Simulation summary

r²SCAN+U gives AgNi₃Fe₂O₁₀B₂ (#10) (remark: the magnetic order is undecided) a net magnetic moment μ of 0.28 μB/atom.
r²SCAN+rVV10 gives BiMgVO5 (P21/c) a shear modulus μ of 45 GPa and an E-modulus of 114 GPa.
r2SCAN meta-GGA gives RuLu₂B₆ (#55) a cell volume per atom of 10.1 A^3/atom.
r2SCAN meta-GGA gives GeSi₂O₂ (#1) a cell volume per atom of 17.1 A^3/atom.
r2SCAN meta-GGA gives TaGa₂O₅ (#9) (no spin) a density of 7.05 g/cm³ and an atomization energy per atom of 5.90 eV/atom.
r2SCAN meta-GGA gives NbGd₂O₅ (#14) a density of 7.30 g/cm³, a formation energy ΔEcp relative to the most competing phases of 87 meV per atom and an atomization energy per atom of 6.95 eV/atom.
r2SCAN meta-GGA predicts that Rh₂Fe₄YLa₂Si₆ (#139) has a cell volume per atom of 16.8 A^3/atom.
r²SCAN+rVV10 predicts that CdAg₂SiTe₂Se₂ (#5) has a compression modulus of 45 GPa.
diffusion Monte Carlo on cohesion (with LDA's fixed nodes, against r²SCAN) predicts that Be₄SiN₄ (#51) has a DMC correction to E_coh of -0.17 eV/atom.
r²SCAN+rVV10 predicts that Mg₅Se₃ (#129) has an E_f of -1.07 eV/atom.
r2SCAN meta-GGA gives the (011̄2) facet of Fe₄Ge₃Si (#146) a surface energy γ of 1.26 J/m2.
HSE06 hybrid DFT gives Na₂SeI₆ (#70) a theoretical Eg (direct) of 2.07 eV and a theoretical energy gap including spin-orbit interaction of 1.88 eV.
r²SCAN+rVV10 gives Co3In3P4 (P21) a net magnetic moment μ of 0.00 μB/atom.
r2SCAN meta-GGA predicts that TiVGaC (P-3m1) has a cell volume per atom of 12.7 A^3/atom.
r²SCAN+U gives Mn2V3O8 (P63) a net magnetic moment μ of 1.00 μB/atom.
PBE0 gives Be15Al4O21 (Cm) a cell volume per atom of 7.4 A^3/atom.